With RPBE//r2SCAN+rVV10, we obtain for the removal of one surface atom as ZnCl2(g) on restructured a-InGaZnO4 with OH groups after adsorption of 1.7 HCl molecules per nm² (1.16 nm² cell) (remark: not checked against measurements; a rebuilt layer, which a real surface needn't reach; an upper bound; one patch of a glass that a learned potential made) a removal energy at the easiest site found, with any ligands taken from the surface of 2.73 eV.
With HSE06 (partly with r2SCAN force constants) + T-matrix and Boltzmann transport, we obtain for antimony incorporated on the carbon sublattice in 3C-silicon carbide (charge +1, no free-carrier scattering) (remark: the same calculation in r2SCAN missed its lab check on dopants that give free carriers; the defect's scattering is probably a little low; may not be converged in the phonon mesh; rough, as it's largely extrapolated to long waves) a phonon thermal conductivity at 300 K and a defect density of 1 × 10²¹ cm⁻³ of 57.5 W/(m·K).
Calculations on oxygen vacancy defect in an amorphous HfO2 capacitor with top and bottom TaN(001) electrodes and 4.8 more oxygen atoms per nm² (8.1 Å from the electrode's outer plane at interface 2, in the amorphous HfO2, at a site bonded to 3 Hf, 8.0×10¹³ per cm²) with LAK (remark: one site in one model; only metastable here; another charge is nearly as low) yield a charge state at the electrode Fermi level of 0.00 e and a number of electrons transferred from the defect to the electrode (Bader) of -0.05.
With HSE06 on r2SCAN geometries, we obtain for an O atom (bonded to 3 In and 1 Ga; 3.95 Å from the defect) at interstitial H (charge -1; as a hydroxyl; nearest metals Ga at 2.4 Å, Zn at 2.6 Å, In at 2.7 Å, Ga at 2.8 Å and In at 2.9 Å) in non-crystalline In–Ga–Zn oxide with [In]:[Ga]:[Zn] = 3:2:1 (remark: such values missed their lab check; a learned potential made the glass; it may ionize in a larger cell; metals trap two of the electrons, and in HSE06 such forms are almost never as stable as charge +1) a ¹⁷O QCC (C_Q) of 2.50 MHz.
With r2SCAN meta-GGA, we obtain for a Ga dangling bond (backed by three N) with Si in place of the Ga near the interface of SiO2 on the polar faces of Al0.25Ga0.75N (0.6 Å into the Al0.25Ga0.75N from interface 1, the metal face, (0001), of Al0.25Ga0.75N against SiO2) (remark: one site in one model; the same calculation in HSE06 missed its lab check) a defect transition level (+1/0) above EV of Al0.25Ga0.75N of 2.38 eV.
With HSE06 hybrid DFT, we obtain for F interstitial in amorphous In-Ga-Zn-O (In:Ga:Zn = 2:3:1) (at a site where it rests at charge -1 as a fluoride ion, with F bonded to Ga at 2.02 Å, Zn at 2.11 Å, Fermi level at the conduction band minimum, against ½F2) (remark: a learned potential made the glass; not checked against measurements; one site in one model) a charged-state formation energy (q = -1) of -3.06 eV.
Calculations on the dissociation of GeBr2I2 into GeBrI2 and Br in the gas phase with CCSD(T)//ωB97X-D3(BJ) (remark: not checked against measurements) yield a bond dissociation energy D_0 of 2.97 eV.
With rev-vdW-DF2//r2SCAN+rVV10, we obtain for initially clean MgO(100) with 2.8 nm⁻² of O replaced, each by 2 Br (1.41 nm² cell) (remark: a rebuilt layer, which a real surface needn't reach) a modification-induced vacuum level shift, measured against the potential deep inside the slab of 2.19 eV.
Calculations on the complex formed by carbon incorporated on the arsenic sublattice and a vacant arsenic site in aluminum arsenide (in its lowest form at each charge) with HSE06 hybrid DFT (remark: the pair may not be bound; not checked against measurements) yield a (0/2-) defect level above the top of the valence band of 1.69 eV, a pressure coefficient of the (0/-2) charge transition level with respect to the valence band edge of -30 meV/GPa and a d[EC − ε(0/-2)]/dP of 9 meV/GPa.
Calculations on the AbBcA BaCcB → AbBcA CbAaC sliding pathway of bilayer α-In2Se3 with its four-coordinate sides on the outside (at +2% biaxial strain, sites lettered from the bottom, anions in capitals) with r2SCAN+rVV10 (remark: not checked against measurements; a change to the β form may be easier than sliding) yield an activation energy for interlayer sliding of 25.37 meV per unit cell and an areal sliding energy barrier of 1.736 meV/Å².
With r2SCAN+rVV10, we obtain for the reaction BCl3(g) → BCl2* + Cl* (dissociative adsorption; the two halves go to neighbouring atoms of two dimers in one row) at whichever two nearby dimer atoms give the lowest path (bare Ge and bare Ge) on clean Ge(001)-2×1 (2.56 nm² cell) a length of the newly formed B-Ge bond in the product of 2.05 Å and a length of the newly formed Cl-Ge bond in the product of 2.21 Å.
With PBEsol ΔSCF on r2SCAN geometries, we obtain for the complex formed by indium at a substitutional site and nitrogen at a substitutional site in silicon (charge 0, atom: In with 1 N at 2.51 Å and 3 Si at 2.55 Å, part of the defect) (remark: such values missed their lab check, which had only other elements; one k-point can split like atoms by about 0.3 eV) an In 3d BE shift referenced to the indium-on-silicon defect with charge -1 of 0.98 eV.